First-principles data

| Compound | Case | Functional | Remark | Specific resistance added to the clean boundary's [fΩ m²] | Specific resistance [fΩ m²] | Mean electron reflection probability [%] | Landauer conductance per area [×10¹⁵ S/m²] |
|---|---|---|---|---|---|---|---|
| Sn-doped (10-11)[1-210] symmetric tilt grain boundary in hcp Ru | dopant on Ru site, 1.52 dopant atoms/nm² | PBEsol + Landauer transport | the same calculation in r2SCAN missed its lab check on pure metals' clean boundaries; may not be converged | 0.219 | 0.503 | 44.8 | 0.8920 |
| W at the Σ9 (221)[1-10] symmetric tilt grain boundary in fcc Cu | dopant on Cu site, 5.21 dopant atoms/nm² | LAK + Landauer transport | the same calculation in r2SCAN missed its lab check on pure metals' clean boundaries; may not be converged | 0.856 | 1.11 | 55.8 | 0.5029 |
| solute W at the Σ11 (332) [1-10] symmetric tilt boundary of a bcc Mo bicrystal | dopant on Mo site, 1.07 dopant atoms/nm² | PBEsol + Landauer transport | the same calculation in r2SCAN missed its lab check on pure metals' clean boundaries; the solute hardly binds there; the solute's site lies off the boundary plane; may not be converged | 0.007 | 0.892 | 52.7 | 0.5903 |